Cu₂NiSn (R3m, No. 160), at p = 7.5 GPa by HSE06 => density of states N(E) averaged over approximately EF ± 0.2 eV 0.305 states/eV per atom
HfTiNbGa (P4mm, No. 99) by r2SCAN => elastic stiffness coefficient c13 98.50 GPa, elastic stiffness coefficient c33 174.8 GPa, elastic stiffness coefficient c44 71.21 GPa, ν (Hill average) 0.339